DFT results

WC-type NbN (space group P-6m2), neutral H interstitial, 36-atom cell; DFT (PBEsol); largest host-atom relaxation distance: 0.058 Å
vanadium dioxide, (100) slab, with a thickness of about 11 Å; DFT (PBEsol); work function: 5.7 eV
Li7TaO6 (space group R3), Ni substituting for Li (site 3 of 3), 14.3% Ni; SCAN; calculated HOMO-LUMO energy gap ΔEHL: 0.000 eV
Mo1 Ta1 (space group Cmmm, #65), neutral V_Ta defect, 32-site supercell; DFT (PBEsol); mean radial shift ⟨Δr⟩ of the defect's first neighbours (negative if inward): -0.070 Å; largest host-atom relaxation distance: 0.092 Å
C1 Ge2 Si2 Sn1 (space group Imm2, #44), (100) facet, slab thickness = 5.4 Å; DFT (PBE) (remark: doubtful: it includes the strain energy of another functional's geometry); surface formation energy: 0.6 J m-2
wurtzite gallium nitride (space group P6₃mc, #186), (10-10) facet, slab thickness = 11.2 Å; DFT (PBE); average nearest-neighbour interatomic distance: 1.911 Å; film thickness t from the outermost nuclear positions: 9.273 Å; separation of the closest pair of atoms: 1.829 Å
Cl3 Cs2 I3 Pt1 (space group R3m, #160), (11-20) facet, slab thickness = 8.0 Å; DFT (PBEsol); valence band maximum below the vacuum level: 5.7 eV
Sr-122 (space group I4/mmm, #139); DFT (PBE) (remark: doubtful); density of states N(E) averaged over approximately EF ± 0.2 eV: 0.621 states/eV per atom
Ga3AlN4 (space group Cm); DFT (PBEsol); lattice parameter a: 11.65 Å; b-axis lattice constant: 3.165 Å; unit-cell edge length c: 5.478 Å
Cd1 Ge1 O6 Si1 Zn1 (space group R3, #146); DFT (PBEsol); effective mass of electrons: 0.24 m₀
CoNiSi4 (space group R-3m), (11-20) surface, 7.5 Å film; DFT (PBEsol); average nearest-neighbour interatomic distance: 2.298 Å; film thickness t from the outermost nuclear positions: 5.769 Å; separation of the closest pair of atoms: 2.270 Å
Hf1 W1 (space group Cmmm, #65), (100) facet, slab thickness = 11.7 Å; MACE-MPA-0 (machine-learned potential); surface formation energy: 2.1 J m-2